hexagonal graphite (carbon), substitutional phosphorus atom (site 1 of 2), site fraction 1/36
functional: rev-vdW-DF2
cell length a: 2.485 angstrom
length of lattice vector c: 6.907 angstrom
mean dopant–neighbour distance over the 3 closest atoms: 1.706 angstrom
change in cell volume per atom: 6.168 %